r2SCAN+rVV10 gives defect stannite CdIn2Te4 a compression modulus of 30 GPa.

r2SCAN+rVV10 gives BaLu2Hf4S12 in Cmcm, orthorhombic a compression modulus of 40 GPa.

r2SCAN gives BaReO3 in P63/mmc a compression modulus of 157 GPa.

r2SCAN+rVV10 gives zircon-type ScAsO4 in I41/amd, tetragonal a compression modulus of 168 GPa.

r2SCAN predicts that VBO4 in P21/c, monoclinic has a compression modulus of 7 GPa.

r2SCAN+rVV10 predicts that Pb3CdS4 in R-3m, rhombohedral has a compression modulus of 66 GPa.

r2SCAN gives RbV3O8 in P21/m a compression modulus of 32 GPa.

PBEsol gives Ac3Mg3Ni2Zn in P-62m, hexagonal a compression modulus of 52 GPa.

r2SCAN+U gives BeCo3Al8O16 in P63mc, hexagonal a compression modulus of 213 GPa.

r2SCAN+rVV10 predicts that K2MgP2S6 in P21/c, monoclinic has a compression modulus of 21 GPa.

r2SCAN+U predicts that PdMoO4 in C2/c, monoclinic has a compression modulus of 20 GPa.

r2SCAN+rVV10 predicts that MgIn2Se4 in Fd-3m has a compression modulus of 61 GPa.

r2SCAN predicts that TmNi2P2 in I4/mmm has a compression modulus of 165 GPa.

r2SCAN gives LiLu2I3 in I4/mmm a compression modulus of 21 GPa.

r2SCAN predicts that CaO2 in I4/mcm, tetragonal has a compression modulus of 122 GPa.

r2SCAN gives Hf3V2Si3 in P63/mcm a compression modulus of 152 GPa.